Within r²SCAN, Ca2Pt4AuSi3 (P-4m2) is found to have a calcium electric field gradient (Vzz) of 1.75 ×10²¹ V/m², a calcium electric field gradient (EFG) asymmetry parameter of 0.02, an unsigned quadrupole coupling constant (QCC) of Ca of 1.73 MHz and a highest NQR transition frequency for Ca of 0.370 MHz.

NaPaGeO5 (C2/c, #15) was studied in r²SCAN, where its sodium electric field gradient (Vzz) equals 1.43 ×10²¹ V/m², its sodium electric field gradient (EFG) asymmetry parameter equals 0.89, its unsigned quadrupole coupling constant (QCC) of Na equals 3.60 MHz, its highest NQR transition frequency for Na equals 2.02 MHz, its protactinium electric field gradient (Vzz) equals -15.6 ×10²¹ V/m² and its protactinium electric field gradient (EFG) asymmetry parameter equals 0.41.

Within r²SCAN, CoNi15Ge4 (P4/mmm) is found to have a cobalt electric field gradient (Vzz) of -5.39 ×10²¹ V/m², a cobalt electric field gradient (EFG) asymmetry parameter of 0.00, an unsigned quadrupole coupling constant (QCC) of Co of 54.8 MHz and a highest NQR transition frequency for Co of 11.7 MHz.

RbTl2ZrI8 (P-1, #2) was studied in r²SCAN+rVV10, where its rubidium electric field gradient (Vzz) equals -1.05 ×10²¹ V/m², its rubidium electric field gradient (EFG) asymmetry parameter equals 0.17, its unsigned quadrupole coupling constant (QCC) of Rb equals 3.39 MHz, its highest NQR transition frequency for Rb equals 1.70 MHz, its thallium electric field gradient (Vzz) equals -11.3 ×10²¹ V/m² and its thallium electric field gradient (EFG) asymmetry parameter equals 0.45.

PbMgF4 (Cmc21, #36) was studied in r²SCAN, where its lead electric field gradient (Vzz) equals 14.8 ×10²¹ V/m², its lead electric field gradient (EFG) asymmetry parameter equals 0.08, its magnesium electric field gradient (Vzz) equals 0.31 ×10²¹ V/m², its magnesium electric field gradient (EFG) asymmetry parameter equals 0.22, its unsigned quadrupole coupling constant (QCC) of Mg equals 1.51 MHz and its highest NQR transition frequency for Mg equals 0.449 MHz.

Within r²SCAN+rVV10, C32H24N2O2 (C2) is found to have an oxygen electric field gradient (Vzz) of -17.4 ×10²¹ V/m², an oxygen electric field gradient (EFG) asymmetry parameter of 0.19, an unsigned quadrupole coupling constant (QCC) of O of 10.8 MHz, a highest NQR transition frequency for O of 3.21 MHz, a nitrogen electric field gradient (Vzz) of -7.13 ×10²¹ V/m² and a nitrogen electric field gradient (EFG) asymmetry parameter of 0.08.

Pd2Cu3Au (Cmmm, #65) was studied in r²SCAN, where its palladium electric field gradient (Vzz) equals 1.95 ×10²¹ V/m², its palladium electric field gradient (EFG) asymmetry parameter equals 0.06, its unsigned quadrupole coupling constant (QCC) of Pd equals 31.2 MHz and its highest NQR transition frequency for Pd equals 9.35 MHz.

Mg2Zr3PdPt2Al (Amm2) was studied in r²SCAN, where its magnesium electric field gradient (Vzz) equals 0.36 ×10²¹ V/m², its magnesium electric field gradient (EFG) asymmetry parameter equals 0.49, its unsigned quadrupole coupling constant (QCC) of Mg equals 1.73 MHz, its highest NQR transition frequency for Mg equals 0.498 MHz, its palladium electric field gradient (Vzz) equals 4.80 ×10²¹ V/m² and its palladium electric field gradient (EFG) asymmetry parameter equals 0.36.

Fr2KCu2Cl6 (C2/m, #12) was studied in r²SCAN+rVV10, where its francium electric field gradient (Vzz) equals -4.22 ×10²¹ V/m², its francium electric field gradient (EFG) asymmetry parameter equals 0.61, its potassium electric field gradient (Vzz) equals -1.26 ×10²¹ V/m², its potassium electric field gradient (EFG) asymmetry parameter equals 0.68, its unsigned quadrupole coupling constant (QCC) of K equals 1.84 MHz and its highest NQR transition frequency for K equals 0.988 MHz.

Within r²SCAN, Zr2In (C2/m, #12) is found to have an indium electric field gradient (Vzz) of 8.08 ×10²¹ V/m², an indium electric field gradient (EFG) asymmetry parameter of 0.80, an unsigned quadrupole coupling constant (QCC) of In of 151 MHz and a highest NQR transition frequency for In of 23.8 MHz.

Within r²SCAN, CaFe2Al2B (P4/mmm, #123) is found to have a calcium electric field gradient (Vzz) of -1.62 ×10²¹ V/m², a calcium electric field gradient (EFG) asymmetry parameter of 0.17, an unsigned quadrupole coupling constant (QCC) of Ca of 1.59 MHz, a highest NQR transition frequency for Ca of 0.341 MHz, an iron electric field gradient (Vzz) of -5.03 ×10²¹ V/m² and an iron electric field gradient (EFG) asymmetry parameter of 0.76.

Within r²SCAN, Ti2AlB2 (Cmmm, #65) is found to have a titanium electric field gradient (Vzz) of -1.42 ×10²¹ V/m², a titanium electric field gradient (EFG) asymmetry parameter of 0.56, an unsigned quadrupole coupling constant (QCC) of Ti of 8.46 MHz, a highest NQR transition frequency for Ti of 1.75 MHz, an aluminum electric field gradient (Vzz) of -0.57 ×10²¹ V/m² and an aluminum electric field gradient (EFG) asymmetry parameter of 0.99.

Within r²SCAN+rVV10, TlPSeS2 (Immm, #71) is found to have a sulfur electric field gradient (Vzz) of 17.5 ×10²¹ V/m², a sulfur electric field gradient (EFG) asymmetry parameter of 0.10, an unsigned quadrupole coupling constant (QCC) of S of 29.4 MHz and a highest NQR transition frequency for S of 14.7 MHz.

RbNpCl5 (C2/c, #15) was studied in r²SCAN+U, where its rubidium electric field gradient (Vzz) equals -0.94 ×10²¹ V/m², its rubidium electric field gradient (EFG) asymmetry parameter equals 0.85, its unsigned quadrupole coupling constant (QCC) of Rb equals 3.03 MHz and its highest NQR transition frequency for Rb equals 1.69 MHz.

scheelite-type SrZnF4 was studied in r²SCAN, where its strontium electric field gradient (Vzz) equals -1.82 ×10²¹ V/m², its strontium electric field gradient (EFG) asymmetry parameter equals 0.00, its unsigned quadrupole coupling constant (QCC) of Sr equals 13.4 MHz, its highest NQR transition frequency for Sr equals 2.23 MHz, its zinc electric field gradient (Vzz) equals 2.77 ×10²¹ V/m² and its zinc electric field gradient (EFG) asymmetry parameter equals 0.00.

CaAg2HfF8 (Pmmm, #47) was studied in r²SCAN, where its hafnium electric field gradient (Vzz) equals -21.3 ×10²¹ V/m², its hafnium electric field gradient (EFG) asymmetry parameter equals 0.84, its unsigned quadrupole coupling constant (QCC) of Hf equals 1735 MHz and its highest NQR transition frequency for Hf equals 344 MHz.

MnFe6Al3 (P21/m, #11) was studied in r²SCAN, where its manganese electric field gradient (Vzz) equals 2.29 ×10²¹ V/m², its manganese electric field gradient (EFG) asymmetry parameter equals 0.50, its unsigned quadrupole coupling constant (QCC) of Mn equals 18.3 MHz and its highest NQR transition frequency for Mn equals 5.25 MHz.

Within r²SCAN+rVV10, BaHfS3 (C2/m) is found to have a barium electric field gradient (Vzz) of 5.24 ×10²¹ V/m², a barium electric field gradient (EFG) asymmetry parameter of 0.58, an unsigned quadrupole coupling constant (QCC) of Ba of 29.9 MHz and a highest NQR transition frequency for Ba of 15.7 MHz.

Within r²SCAN, Y3PtGa3Si2 (P-62m, #189) is found to have a silicon electric field gradient (Vzz) of -4.64 ×10²¹ V/m² and a silicon electric field gradient (EFG) asymmetry parameter of 0.00.

Within r²SCAN, Sr2Pt3AgAs4 (P-4m2, #115) is found to have a strontium electric field gradient (Vzz) of -0.79 ×10²¹ V/m², a strontium electric field gradient (EFG) asymmetry parameter of 0.29, an unsigned quadrupole coupling constant (QCC) of Sr of 5.82 MHz, a highest NQR transition frequency for Sr of 0.963 MHz, a silver electric field gradient (Vzz) of 0.20 ×10²¹ V/m² and a silver electric field gradient (EFG) asymmetry parameter of 0.00.

Within r²SCAN, NaAu2 (Fd-3m) is found to have a sodium electric field gradient (Vzz) of 0.00 ×10²¹ V/m².

BaAg2BS4 (I-42m) was studied in r²SCAN, where its silver electric field gradient (Vzz) equals 7.41 ×10²¹ V/m², its silver electric field gradient (EFG) asymmetry parameter equals 0.00, its barium electric field gradient (Vzz) equals -2.79 ×10²¹ V/m², its barium electric field gradient (EFG) asymmetry parameter equals 0.00, its unsigned quadrupole coupling constant (QCC) of Ba equals 15.9 MHz and its highest NQR transition frequency for Ba equals 7.96 MHz.

Within r²SCAN, La2Pd2SbAs (P-6m2) is found to have a lanthanum electric field gradient (Vzz) of 0.18 ×10²¹ V/m², a lanthanum electric field gradient (EFG) asymmetry parameter of 0.00, an unsigned quadrupole coupling constant (QCC) of La of 0.888 MHz, a highest NQR transition frequency for La of 0.190 MHz, an antimony electric field gradient (Vzz) of -6.07 ×10²¹ V/m² and an antimony electric field gradient (EFG) asymmetry parameter of 0.00.

Within r²SCAN, CaNi3AlB (P6/mmm) is found to have a nickel electric field gradient (Vzz) of 1.19 ×10²¹ V/m², a nickel electric field gradient (EFG) asymmetry parameter of 0.88, an unsigned quadrupole coupling constant (QCC) of Ni of 4.66 MHz, a highest NQR transition frequency for Ni of 2.61 MHz, an aluminum electric field gradient (Vzz) of -2.56 ×10²¹ V/m² and an aluminum electric field gradient (EFG) asymmetry parameter of 0.00.

HoOCl (P4/nmm, #129) was studied in r²SCAN, where its oxygen electric field gradient (Vzz) equals 0.35 ×10²¹ V/m², its oxygen electric field gradient (EFG) asymmetry parameter equals 0.00, its unsigned quadrupole coupling constant (QCC) of O equals 0.218 MHz, its highest NQR transition frequency for O equals 0.065 MHz, its chlorine electric field gradient (Vzz) equals -0.86 ×10²¹ V/m² and its chlorine electric field gradient (EFG) asymmetry parameter equals 0.00.

Within r²SCAN+rVV10, KYMgBr6 (P-31c) is found to have a potassium electric field gradient (Vzz) of -0.32 ×10²¹ V/m², a potassium electric field gradient (EFG) asymmetry parameter of 0.00, an unsigned quadrupole coupling constant (QCC) of K of 0.463 MHz, a highest NQR transition frequency for K of 0.232 MHz, an yttrium electric field gradient (Vzz) of 0.61 ×10²¹ V/m² and an yttrium electric field gradient (EFG) asymmetry parameter of 0.00.

Within r²SCAN+U, Zn2Cr2O7 (C2/c, #15) is found to have a zinc electric field gradient (Vzz) of 3.66 ×10²¹ V/m², a zinc electric field gradient (EFG) asymmetry parameter of 0.20, an unsigned quadrupole coupling constant (QCC) of Zn of 10.8 MHz, a highest NQR transition frequency for Zn of 3.21 MHz, a chromium electric field gradient (Vzz) of -3.13 ×10²¹ V/m² and a chromium electric field gradient (EFG) asymmetry parameter of 0.98.

Within r²SCAN+U, TlPbNpBr6 (P-31c, #163) is found to have a thallium electric field gradient (Vzz) of 1.15 ×10²¹ V/m², a thallium electric field gradient (EFG) asymmetry parameter of 0.00, a lead electric field gradient (Vzz) of 3.68 ×10²¹ V/m², a lead electric field gradient (EFG) asymmetry parameter of 0.00, a bromine electric field gradient (Vzz) of -11.1 ×10²¹ V/m² and a bromine electric field gradient (EFG) asymmetry parameter of 0.44.

RbCuZrTe2S (Cmcm) was studied in r²SCAN+rVV10, where its rubidium electric field gradient (Vzz) equals 3.73 ×10²¹ V/m², its rubidium electric field gradient (EFG) asymmetry parameter equals 0.12, its unsigned quadrupole coupling constant (QCC) of Rb equals 12.0 MHz, its highest NQR transition frequency for Rb equals 6.04 MHz, its copper electric field gradient (Vzz) equals 3.01 ×10²¹ V/m² and its copper electric field gradient (EFG) asymmetry parameter equals 0.86.

RbCrIO6 (C2) was studied in r²SCAN, where its rubidium electric field gradient (Vzz) equals -6.40 ×10²¹ V/m², its rubidium electric field gradient (EFG) asymmetry parameter equals 0.13, its unsigned quadrupole coupling constant (QCC) of Rb equals 20.7 MHz, its highest NQR transition frequency for Rb equals 10.4 MHz, its chromium electric field gradient (Vzz) equals -7.12 ×10²¹ V/m² and its chromium electric field gradient (EFG) asymmetry parameter equals 0.01.

Y4Cu3Ga (R-3m, #166) was studied in r²SCAN, where its gallium electric field gradient (Vzz) equals -1.23 ×10²¹ V/m², its gallium electric field gradient (EFG) asymmetry parameter equals 0.00, its unsigned quadrupole coupling constant (QCC) of Ga equals 5.08 MHz and its highest NQR transition frequency for Ga equals 2.54 MHz.

Y2Zn3Ga4Al (P-4m2, #115) was studied in r²SCAN, where its yttrium electric field gradient (Vzz) equals 3.64 ×10²¹ V/m², its yttrium electric field gradient (EFG) asymmetry parameter equals 0.03, its aluminum electric field gradient (Vzz) equals -1.39 ×10²¹ V/m², its aluminum electric field gradient (EFG) asymmetry parameter equals 0.00, its unsigned quadrupole coupling constant (QCC) of Al equals 4.93 MHz and its highest NQR transition frequency for Al equals 1.48 MHz.